Compound	System	Method	Remark	Result
clean (10-10) surface of β-Si3N4	N atom (in C6H17HfN3; bonded to 2 C and Hf, and to Si of the surface) of reacted Hf(NMe2)4 (split into C6H17HfN3 (on N and Si), H (on N) and C2H6N (on Si)), coverage = 0.76/nm2	HSE06 ΔSCF on r2SCAN+rVV10 geometries	its lab check passed, but had no case like this; other products may be lower	core-level N 1s binding energy (from the vacuum level of the adsorbate-free surface, calibrated to one measured line) 405.90 eV; core-level N 1s binding-energy shift (relative to the substrate's own line) 2.31 eV
a-HfO2 (6.7 OH/nm²)	N atom (in C9H17N2Zr; bonded to 2 C and Zr) of the adsorbed product of the step O-H* + ZrCp(NMe2)3 → O-Zr(C5H5)(NMe2)2* + HNMe2, coverage = 0.84/nm2	HSE06 ΔSCF on r2SCAN+rVV10 geometries	its lab check passed, but had no case like this; one small patch, and a learned potential made the glass; the product may have lower forms	core-level N 1s binding energy (from the vacuum level of the adsorbate-free surface, calibrated to one measured line) 401.87 eV